Computed values

Ga3Ca7N2 in Cmmm by r²SCAN+rVV10 => formation enthalpy -0.73 eV atom⁻¹
Mo7TiS16 in Cm by r²SCAN+D4 => formation enthalpy -1.02 eV atom⁻¹
VSi7As8S8 in P1 by r²SCAN+rVV10 => formation enthalpy -0.35 eV atom⁻¹
Al3AuNi4 in P4/mmm by r2SCAN meta-GGA => formation enthalpy -0.50 eV atom⁻¹
ScPt8 in I4/mmm by r²SCAN+rVV10 => formation enthalpy -0.52 eV atom⁻¹
In3Pu in Pm-3m by r2SCAN meta-GGA => formation enthalpy -0.43 eV atom⁻¹
CrIn7Cu8Se8S8 in C2 by HSEsol => formation enthalpy -0.59 eV atom⁻¹
BiSbTe3 in R3m by r²SCAN+rVV10 => formation enthalpy -0.19 eV atom⁻¹